Ti3V5O16 (#8)
functional: r2SCAN+U
OH adsorption free energy: -0.51 eV
O₂ evolution overvoltage: 0.85 V
ΔG_O* − ΔG_OH*: 1.42 eV
absolute deviation of ΔG_O − ΔG_OH from 1.6 eV: 0.18 eV

(101) LaPd2Ga surface (#62)
functional: r²SCAN
remark: on (101), with the saddle 0.66 eV below the gas
ΔE‡_diss from H2S(g) (r²SCAN): 0.00 eV

Fe3AlSi2 (P4/mmm), interstitial Li
functional: r²SCAN
interstitial lithium binding energy: -3.94 eV
insertion voltage V_ins (one Li atom added): -3.94 V
relaxation volume Ω_rel of an interstitial lithium atom: 22.6 Å3
net cell magnetic moment change ΔM for one added Li atom: 5.45 μ_B

LuAlO3 (Pnma)
functional: r2SCAN, with faces that a learned potential relaxed and DFT didn't
formation energy of a 5 nm nanoparticle from MLIP-relaxed slabs (no DFT relaxation): -3.456 eV atom⁻¹